Calculated properties

Compound, Space group, Case, Theory, Remark, Result
indium phosphide, -, "N incorporated on the P sublattice, charge state q = 0", PBEsol (partly with r²SCAN force constants) + T-matrix, not checked against measurements, phonon-scattering resonance frequency f_res 2.8 THz
β-ZrF4(100) plus one ZrF4 formula unit, -, "reaction Zr* + 4 F* + 2 C2H6(g) → ZrF2(C2H5)2(g) + 2 HF(g) at the added Zr atom (originally bonded to 6 F), A = 1.54 nm² per surface cell", RPBE//r²SCAN+rVV10, r2SCAN+rVV10 missed its lab check on which materials etch, energy change of the overall reaction per etched atom 4.89 eV
slab of Si(110) whose top-layer atoms are each capped with one H, -, "etch step (*Si)(*SiH)2SiF + F2(g) → (*SiH)2SiF2 + *SiF (F2 breaking the Si-Si back bond), 1.25 nm² slab model", HSE06-D3(BJ)//r²SCAN+rVV10, not checked against measurements, reaction energy ΔEr (product relative to isolated reactants) -7.32 eV
"loss of one H atom from adsorbed BH2N(CH3)2 to the Mo(111) surface, leaving BHN(CH3)2* and H*", -, -, rev-vdW-DF2, this method missed its lab check, barrier height from the adsorbed reactant to the transition state 0.19 eV; ETS relative to the gas-phase reactant -1.74 eV
zincblende GeSi, -, "Se incorporated on the Ge sublattice, ordered host, 1×10²⁰ defects per cm³ in charge state +2, excluding free-carrier scattering", r²SCAN + T-matrix and Boltzmann transport, "this method missed its lab check on dopants that give free carriers; the real, disordered material conducts heat much less well", average phonon-defect scattering rate at 0.5 THz due to the mass difference only 7.4e-05 ns⁻¹; average phonon-defect scattering rate at 1 THz due to the mass difference only 0.0013 ns⁻¹; average phonon-defect scattering rate at 1.5 THz due to the mass difference only 0.0079 ns⁻¹; average phonon-defect scattering rate at 2 THz due to the mass difference only 0.036 ns⁻¹; average phonon-defect scattering rate at 3 THz due to the mass difference only 0.58 ns⁻¹; average phonon-defect scattering rate at 4 THz due to the mass difference only 0.72 ns⁻¹
the gas-phase ion-pair formation e⁻ + MoF5(NHMe) → MoF4(NHMe)⁺ + F⁻ + e⁻, -, -, PBE0-D3(BJ)//ωB97X-D3(BJ), not checked against measurements, thermodynamic threshold energy at 0 K 9.03 eV
clean Ru(0001), -, "tetrakis(ethylmethylamido)hafnium adsorbed on a full inhibitor layer of 3-hexyne (bound by hexyne → C6H9* + ½ H2; 3.2 per nm²), less one molecule per cell,, slab cell with a surface area of 1.57 nm²", r²SCAN+rVV10, not checked against measurements, "adsorption energy of the intact molecule, negative when bound -0.76 eV"
acac ligand detachment from Rh(acac)3* to give Rh(acac)2* + acac* on Rh(111) with O preadsorbed at 5.1 × 10¹⁴ atoms/cm², -, "1.57 nm² cell, acac: acetylacetonate", RPBE//rev-vdW-DF2, "DFT didn't follow the whole path; the reactant is unbound in this method, so this means little", barrier height from the adsorbed reactant to the transition state 0.84 eV
gallium arsenide, -, "complex formed by a missing As atom and H at an interstitial site, charge +1, spin 1/2, about Cs symmetry, nucleus: Ga with 4 As at 2.45 to 2.46 Å, 4.08 Å from the atom with the most spin", HSE06, this charge is never the stable one; the isotropic part lacks core polarization, principal value of A(⁶⁹Ga) closest to zero 100 MHz; ⁶⁹Ga principal hyperfine coupling constant (second largest in magnitude) 102 MHz; principal value of A(⁶⁹Ga) with the greatest magnitude 121 MHz
amorphous In2O3, -, "O atom (bonded to 4 In at 2.11 to 2.30 Å), defect-free, quenched sample 2", r2SCAN, such values missed their lab check; a learned potential made the glass, C_Q (e²qQ/h) of ¹⁷O -2.04 MHz; asymmetry parameter η of the electric field gradient tensor 0.18
monoclinic hafnium oxide, #14, "C at an interstitial site, overall spin moment 1 μB when the defect charge is +3, 0 μB when it is +2, metastable arrangement when it is +2", DD-r²SCAN, one charge is never the lowest (negative U); such values missed their lab check, "photon energy of vertical emission on electron capture at charge +3, if radiative 1.74 eV; Franck-Condon photoionization energy for electron release from charge +2 5.66 eV"
a-In–Ga–Zn–O with cation ratio In:Ga:Zn = 2:2:1, -, "O atom (neighbours Ga at 1.85 Å (which has 4 O), Ga at 1.85 Å (4 O), In at 2.15 Å (5 O)), quenched, defect-free, sample ID 4", HSE06 ΔSCF on r²SCAN geometries, not checked against measurements; a learned potential made the glass, O 1s core-level binding energy shift relative to the O average in the defect-free film 0.39 eV
perovskite-structured BaZrO3, -, "P-1 phase, (110) film, biaxial strain of 0%", PBEsol, not checked against measurements; its symmetry isn't settled, "minimum Γ-point optical phonon wavenumber (20-atom cell, without LO/TO splitting) 12 cm⁻¹; highest zone-centre optical phonon frequency in the 20-atom cell without LO-TO splitting 788 cm⁻¹"
RuAl, Pm-3m, "step along [011] on the Al-ended (100) surface, unreconstructed, one layer high, from the vicinal (5 -1 1) surface with terraces 10.5 Å wide, lowest-energy edge termination in PBEsol at midway chemical potentials, whose least coordinated atom is Al with 6 neighbours, stoichiometric", PBEsol, the same calculation in r2SCAN+rVV10 missed its lab check, formation energy per step-edge period 1313 meV; step energy per unit length 311.7 meV/Å
LaRuGe, P4/nmm, r2SCAN structure, HSE06 + Boltzmann transport with a constant mean free path, the same calculation in r2SCAN missed its lab check, Hall carrier concentration nH at 295 K (from the magnitude of the mean RH) 2.73 ×10²² cm⁻³; μH/λ at 295 K (mean free path λ in nm) 1.39 cm² V⁻¹ s⁻¹
boron nitride, #216, Be incorporated on the B sublattice, DD-RSH-CAM, -, "minimum Be–N interatomic distance in charge state 0 1.61 Å; Be off-site displacement, q = 0 0.12 Å; minimum Be–N interatomic distance in charge state -1 1.64 Å; Be off-site displacement, q = -1 0.00 Å"
the gas-phase reaction WF5(SH) → WF5 + SH, -, -, PBE0-D3(BJ), not checked against measurements, "DH_298 (bond dissociation enthalpy) 235.1 kJ/mol; ΔrS(298 K, 1 bar) 165 J/(mol K)"
adsorbed AlCl3 on clean MgO(100), -, "adsorbed without dissociation, 0.71/nm²", RPA@PBEsol//r²SCAN+rVV10, "not checked against measurements; counts from the monomer, though the vapour can be largely dimers", E_ads (negative for stable adsorption) -2.58 eV
alpha-alumina, -, "missing Al atom, charge -2, spin 1/2, about C1 symmetry, nucleus: Al with 6 O at 1.83 to 1.95 Å, 1.87 Å from the atom with the most spin", HSE06, -, quadrupole coupling constant CQ(²⁷Al) -1.65 MHz; ηQ 0.36; integrated spin magnetization in the atom's Voronoi volume -0.007 electrons; s contribution to the site's PAW-sphere spin magnetisation -0.003 electrons; site-projected net spin of p character (PAW sphere) -0.005 electrons; d-orbital spin population in the atom's PAW sphere -0.001 electrons
gas-phase reaction TaCl2(NH2)3 → TaCl(NH2)3 + Cl, -, -, r²SCAN-D4//PBE0-D3(BJ), -, DH_298 (bond dissociation enthalpy) 423.7 kJ/mol
sulfur–tin neutral-atom pair in isolation, -, "lowest electronic state found, relative to the separated-atom limit", scalar-relativistic CCSD(T), not checked against measurements, pair potential V(r) at r = 1.2 Å 54.23 eV; pair potential V(r) at r = 1.3 Å 35.17 eV; pair potential V(r) at r = 1.4 Å 21.79 eV; pair potential V(r) at r = 1.5 Å 12.39 eV; pair potential V(r) at r = 1.6 Å 5.892 eV; pair potential V(r) at r = 1.8 Å -1.369 eV
interstitial H in amorphous In-Ga-Zn oxide (In:Ga:Zn = 2:3:1), -, mean over sites, HSE06 (relaxed in HSE06), "a learned potential made the glass; probably too shallow; leaves out levels buried in the valence band, so may be too shallow", "occupied H single-particle level referenced to the conduction band edge, charge -1 -2.23 eV"
low-k organosilicate glass (SiCOH) with a 2:3 CH3:Si ratio (Si27C18O45H54 supercell), -, "reaction Si-O + H2O → Si-OH + H-O of one molecule with one Si-O bond, in the activated complex formed at one typical bond 1.62 Å long, with 3 O and 1 C around the attacked silicon and 2 Si around the outgoing oxygen at 150° to the bond", r²SCAN+rVV10, the glass is a bond-switching model, Bader effective charge of the Si being attacked 3.14 e; Bader charge on the leaving O atom -1.53 e; AIM charge on the oxygen atom from the reactant molecule -1.40 e; AIM charge on the hydrogen atom being transferred 0.66 e
[1-100] symmetric tilt grain boundary with boundary plane (22-45) in hcp Zr, -, -, r2SCAN, may depend on the cell's size, minimum Zr–Zr separation 2.79 Å